Formula & Space group & Theory & Remark & Directionally averaged hole effective mass (harmonic mean) [m_0] \\
\hline
AlIn₄P₄Sb & Imm2 & PBEsol & doubtful: the gap is so narrow that the bands may be inverted & 0.108 \\